Computed values

At the HSE06 level, Cl on C's site next to vanadium (V, which isn't a vacancy) on Si's site in 4H-SiC [P63mc] (4H polytype, charge +1, spin 3/2, on the quasi-cubic site of C and the quasi-cubic site of Si, about Cs symmetry, nucleus: Si with 3 C at 1.83 to 1.84 Å, 1 Cl at 2.55 Å and 2 Si at 2.61 to 2.63 Å, 4.05 Å from the atom with the most spin) (remark: the isotropic part lacks core polarization) shows an isotropic hyperfine constant a(²⁹Si) of -41.9 MHz and an anisotropic ²⁹Si hyperfine constant b (A∥ = a + 2b) of -17.4 MHz.

According to r²SCAN on HSE06 geometries, Ga on Si's site next to Te on Si's site in diamond cubic Si [Fd-3m] (charge 0, spin 1/2, about C3v symmetry, nucleus: Si with 3 Si at 2.33 to 2.34 Å and 1 Te at 2.62 Å, with the most spin, mean of 3 alike) (remark: the cell is far too small for this state; sensitive to the k-mesh; the isotropic part lacks core polarization) has an isotropic hyperfine constant a(²⁹Si) of -15.1 MHz and an anisotropic ²⁹Si hyperfine constant b (A∥ = a + 2b) of -8.43 MHz.